HSE06 run on o-phase Hf0.5Zr0.5O2(100) on an amorphous SiO2 layer, Zr atom (bonded to 7 O at 2.04 to 2.25 Å; 6.3 Å into the orthorhombic Hf0.5Zr0.5O2 from the interface) in a stack (remark: one small model of the interface; the alloy is an ordered stand-in) finished: zirconium partial atomic charge (IAO scheme, ground state) = 1.61 e